the reaction SiH3SiH* → SiH3* + SiH* on Si-terminated tetragonal MoSi2(112) / harmonic transition-state theory on optB88-vdW//rev-vdW-DF2 (remark: the same calculation in rev-vdW-DF2 missed its lab check on barriers; the surface itself rearranges) / log10 of the site-normalized backward rate constant in s⁻¹ at unit coverages, 300 °C: 4.1
WO₂Br₂* → WO₂Br* + Br* on W(110) / harmonic transition-state theory on r²SCAN+rVV10//rev-vdW-DF2 (remark: the same calculation in rev-vdW-DF2 missed its lab check on barriers) / log10 of the site-normalized backward rate constant in s⁻¹ at unit coverages, 300 °C: 6.5 / reactive sticking coefficient at 300 °C (log10): 0.0
surface reaction Al(C₂H₅)₃F_ads → Al(C₂H₅)₂F_ads + C₂H₅_ads at the Al/Ir-terminated (110) surface of IrAl / harmonic transition-state theory on rev-vdW-DF2 (remark: this method missed its lab check on barriers) / log10 of the site-normalized backward rate constant in s⁻¹ at unit coverages, 300 °C: 4.4
the reaction Ru(EtCp)(dmpd)* + H* → Ru(EtCp)* + Hdmpd* on Ru(0001), Hdmpd: 2,4-dimethyl-1,3-pentadiene, dmpd: 2,4-dimethylpentadienyl / harmonic transition-state theory on RPBE//rev-vdW-DF2 (remark: the path may rise further; only an estimate, as no saddle converged) / log10 of the site-normalized backward rate constant in s⁻¹ at unit coverages, 300 °C: -14.3
reaction MoCl₅* + Si* → MoCl₄* + SiCl* on Si-terminated Mo₅Si₃(110) / harmonic transition-state theory on RPBE//rev-vdW-DF2 (remark: a bond is so stretched that an adsorbate may be little more than its pieces; further bonds break past the saddle) / log10 of the site-normalized backward rate constant in s⁻¹ at unit coverages, 300 °C: -7.5
reaction O2* → 2 O* on N-terminated ε-TaN(10-11) / harmonic transition-state theory on optB88-vdW//rev-vdW-DF2 (remark: the same calculation in rev-vdW-DF2 missed its lab check on barriers; probably too high; it probably has a faster way to split; no saddle, as the path falls straight to the products; a reactant or product has no intact minimum) / log10 of the site-normalized backward rate constant in s⁻¹ at unit coverages, 300 °C: -26.1
H₂O* + O* → 2 OH* on the Ni(111) surface / harmonic transition-state theory on rev-vdW-DF2 (remark: this method missed its lab check on barriers) / log10 of the site-normalized backward rate constant in s⁻¹ at unit coverages, 300 °C: 8.3
the reaction SiHOC(CH3)(CHC(CH3)(O))* → SiOC(CH3)(CHC(CH3)(O))* + H* on Ni/Si-terminated NiSi(111) / harmonic transition-state theory on rev-vdW-DF2 (remark: this method missed its lab check on barriers; the surface itself rearranges; the saddle has no imaginary mode on a rigid slab; the saddle is mainly another motion than the bond's breaking) / log10 of the site-normalized backward rate constant in s⁻¹ at unit coverages, 300 °C: 4.4
reaction Al(acac)* → Al* + acac* on Al-terminated θ-CuAl2(001) precovered with 10.9 O per nm², 1.46 nm² cell, acac: acetylacetonate / harmonic transition-state theory on rev-vdW-DF2 (remark: this method missed its lab check on clean surfaces' barriers; the surface itself rearranges; the layer has a lower arrangement that the search missed; the saddle has no imaginary mode on a rigid slab; counts from the reactant's rearranged layer; the top may be too high, as its layer is in a higher form than the reactant's; may include a further rebuilding of the surface; the barrier may be too low, as DFT didn't follow the whole path) / log10 of the site-normalized backward rate constant in s⁻¹ at unit coverages, 300 °C: -9.1
the reaction AlFI* → AlI* + F* on Al/Rh-terminated RhAl(110) / harmonic transition-state theory on r²SCAN+rVV10//rev-vdW-DF2 (remark: the same calculation in rev-vdW-DF2 missed its lab check on barriers) / log10 of the site-normalized backward rate constant in s⁻¹ at unit coverages, 300 °C: 9.8
cyclo[CH(SiI₃)CHCHCHCH]* ⟶ cyclo[CH(SiI₂)CHCHCHCH]* + I* on NbSi₂(101̄2) with Si termination / harmonic transition-state theory on rev-vdW-DF2 (remark: this method missed its lab check on barriers; a bond is so stretched that an adsorbate may be little more than its pieces; the surface itself rearranges; the barrier may be too low, as DFT didn't follow the whole path) / log10 of the site-normalized backward rate constant in s⁻¹ at unit coverages, 300 °C: -7.6
reaction Ti(CH3)2Cp2* → Ti(CH3)2(Cp)* + (Cp)* on Si-terminated C54-TiSi2(111) / harmonic transition-state theory on r²SCAN+rVV10//rev-vdW-DF2 (remark: the same calculation in rev-vdW-DF2 missed its lab check on barriers; the surface itself rearranges; a much lower path may exist; DFT didn't follow the whole path) / log10 of the site-normalized backward rate constant in s⁻¹ at unit coverages, 300 °C: 3.5